Formula, Case, Method, Remark, Charge state of lowest formation energy over the whole Si band gap [e]
B on Si's site near the interface of SiO2 on Si(001) (model 3), at a depth of 7.7 Å in the Si from interface 1, HISS, one site in one model; shallow levels aren't counted, -1
O vacancy near the interface in HfO2/SiO2/Si(001), "located 0.1 Å into the amorphous SiO2 film from interface 1, the upper (001) silicon surface", r2SCAN, one site in one model; shallow levels aren't counted, 0.00